Calculated properties

Calculations on La₄Rh₂Cu₃Au in Cm (+1% isotropic strain within the (001) plane) with PBEsol yield a computed E_gap of 0.00 eV.

With GW (G0W0 from PBE), we obtain for perovskite rubidium calcium hydride (+0.8% isotropic strain within the (001) plane) a computed E_gap of 5.84 eV.

Calculations on TiPtGe in P42/mmc with PBEsol+DMFT yield a computed E_gap of 0.00 eV.

With PBEsol, we obtain for ordered CdS₀.₈Se₀.₂ in R3m a computed E_gap of 0.65 eV.

Calculations on Pd3Cu3Sn2 in Pmmm (on the lattice of Ni3Cu3Sn2) with r2SCAN yield a computed E_gap of 0.00 eV.

Calculations on Y₅Pt₄ in C2/m with r2SCAN yield a computed E_gap of 0.00 eV.

Calculations on ordered Cs₁.₅Na₁.₅As in P3m1 with HSE06 yield a computed E_gap of 0.20 eV.

With r2SCAN, we obtain for aluminium monoselenide in Fm3̄m (fixed InSe cell) a computed E_gap of 0.00 eV.

Calculations on Mg₂AgO₆I in R3 (ordering with R3 symmetry, 100% of pairs unlike) with mBJ yield a computed E_gap of 1.88 eV.

With DD-PBE0, we obtain for strontium tin oxide in Imma a computed E_gap of 4.00 eV. Measurements on SrSnO3 (orthorhombic perovskite, Pnma) find a band gap of 4.27 eV (indirect).

With rev-vdW-DF2, we obtain for Cu₄Sb₄Se₃STe₄ in Pm (-3% isotropic strain within the (001) plane) a computed E_gap of 0.34 eV.

Calculations on La₂BiTe in Cmme (+1.5% isotropic strain within the (001) plane) with optB88-vdW yield a computed E_gap of 0.00 eV.

With PBEsol, we obtain for ordered W₀.₇₅Mo₀.₂₅Si₂ in Cmmm a computed E_gap of 0.00 eV.

With PBEsol+D3(BJ), we obtain for Na2La2SbCl5 in I4/mmm (at 1 GPa) a computed E_gap of 0.00 eV.

With MS2, we obtain for NiAs-type scandium monotelluride (shear strain of +2.25% between the [11̄00] and [112̄0] directions) a computed E_gap of 0.00 eV.

With HSE06+D3(BJ), we obtain for TaNb₅C₃S₆ in Cm a computed E_gap of 0.00 eV.

Calculations on GaBiTe₂ in R3̄m with WC (remark: doubtful: the gap is so narrow that the bands may be crossed or inverted) yield a computed E_gap of 0.09 eV.

Calculations on BiAs₂InSe₂Te₄ in Pm (+1.5% isotropic strain within the (001) plane) with rev-vdW-DF2 yield a computed E_gap of 0.00 eV.

Calculations on Pb₃S₂Te in P3̄m1 with r2SCAN yield a computed E_gap of 0.64 eV.

With PBEsol+D3(BJ), we obtain for ordered Ge₀.₅Si₀.₅O₂ in P4̄2₁m (-0.8% isotropic strain within the (100) plane) a computed E_gap of 3.11 eV.

Calculations on Mn₂GeBr₆ in C2/m with rVV10 yield a computed E_gap of 1.52 eV.

With r2SCAN, we obtain for Sr₃RuS₆ in R3̄c a computed E_gap of 0.00 eV.

With HSE06, we obtain for La₂Ni₃Pd₄ in Fmmm (fixed La₂Pt₃Pd₄ cell) a computed E_gap of 0.00 eV.

With HSE06, we obtain for Mn2Al3Ga3 in C222 (+2.4% biaxial strain in the (001) plane, other dimensions held) a computed E_gap of 0.00 eV.